Computed values

formula & space group & system & theory & remark & result \\
\hline
monoclinic Cd$_{3}$MgO$_{6}$Zn$_{2}$ & Pm & neutral Cd monovacancy (VCd) (site 3 of 3), supercell size: 24 atoms & r²SCAN & - & mean outward relaxation of the nearest neighbours around the defect 0.158 Å; largest host-atom relaxation distance 0.298 Å \\
Ba2ThAg2Se5 & C2/m & - & HSE06 & - & calculated widest band gap in the vicinity of the Fermi level 1.794 eV; calculated HOMO-LUMO energy gap ΔE$_{HL}$ 1.794 eV \\
orthorhombic Ga$_{12}$S$_{2}$Sb$_{6}$Sn$_{3}$Te & Fmm2 & - & HSE06 & - & calculated E$_{g}$ 0.16 eV \\
monoclinic Mo$_{7}$Pt$_{3}$W$_{2}$ & Pm & Ti atom occupying a Mo lattice site (TiMo) (site 3 of 4), 1 out of 14 & r²SCAN & - & substitution energy -0.66 eV \\
avogadrite (BF$_{4}$K) & Pnma & (100) facet, slab thickness = 8.6 Å & r²SCAN & - & ionisation energy 8.78 eV \\
orthorhombic ordered Ga$_{0.75}$Al$_{0.25}$As$_{0.875}$Sb$_{0.125}$ & Pmm2 & - & mBEEF & - & calculated widest band gap in the vicinity of the Fermi level 0.984 eV; calculated HOMO-LUMO energy gap ΔE$_{HL}$ 0.984 eV \\
cubic AgAl$_{7}$ & Fm$\bar{3}$m & Pd atom occupying an Ag lattice site (PdAg), 1 out of 4 & PBEsol & - & density of states within about 0.4 eV of the Fermi energy 0.375 states/eV per atom \\
rhombohedral AlCoMo$_{3}$Nb$_{3}$ & R3 & Pd atom occupying a Co lattice site (PdCo), 1 out of 4 & HSE06 & doubtful: it includes the strain energy of another functional's geometry & substitution energy -0.36 eV \\
rhombohedral ordered ZnS$_{0.4}$Se$_{0.2}$Te$_{0.4}$ & R3m & (11$\bar{2}$0) facet, slab thickness = 6.0 Å & HSE06 & - & ionisation energy 6.15 eV \\
tetragonal NaO$_{2}$Pr & I4$_{1}$/amd & - & r2SCAN+SOC & - & maximum site-projected spin moment 1.857 μB; maximum absolute local orbital moment 0.490 μB \\
tetragonal AgGa$_{2}$LiS$_{4}$ & I$\bar{4}$2m & Sn atom occupying a Ga lattice site (SnGa), 1 out of 8 & HSE06 & doubtful & net spin magnetic moment per cell 0.500 μB; maximum site-projected spin moment 0.123 μB \\
LaPd4Zn & Cmmm & - & r²SCAN & - & density of states within about 0.4 eV of the Fermi energy 0.346 states/eV per atom \\
tetragonal NbRu$_{3}$TaTi & P4mm & (110) facet, slab thickness = 6.5 Å & r2SCAN+SOC & doubtful: it includes the strain energy of another functional's geometry & E$_{surf}$ 2.53 J m⁻² \\
InAl2NAs2 & I-4m2 & neutral N vacancy, 30-atom cell & HSE06 & - & calculated widest band gap in the vicinity of the Fermi level 0.371 eV; calculated HOMO-LUMO energy gap ΔE$_{HL}$ 0.000 eV \\
monoclinic CLa$_{6}$O$_{5}$ & C2/m & neutral O monovacancy (VO) (site 3 of 3), 36-atom supercell, elemental reference states & optB88-vdW & doubtful: it includes the strain energy of another functional's geometry & formation energy E$_{f}$ 7.12 eV \\
rhombohedral ordered Mg$_{0.5}$Cd$_{0.5}$S$_{0.75}$Te$_{0.25}$ & R3m & (11$\bar{2}$0) facet, slab thickness = 10.5 Å & HSE12 & - & calculated E$_{g}$ 2.66 eV \\